Simulation summary

| formula | case | functional | remark | reaction enthalpy ΔH at T = 298 K [eV] |
|---|---|---|---|---|
| reaction Ir(MeCp)(chd)(g) + 63/2 H2O2(g) → Ir(s) + 12 CO2(g) + 39 H2O(g) | chd: 1,3-cyclohexadiene | ωB97M(2) with measured sublimation enthalpies | the same calculation in ωB97M-V missed its lab check | -104.07 |
| reaction 4 Zn(C2H5)2(g) + 2 MoOCl3(g) → Mo(s) + MoO2Cl2(g) + 4 Zn(C2H5)Cl(g) + 4 C2H4(g) + 2 H2(g) | - | ωB97M-V with measured sublimation enthalpies | this method missed its lab check | -1.67 |